Computed values

Sr4Bi2Se in Pbam was studied in DFT (r2SCAN), where its compression modulus equals 31 GPa.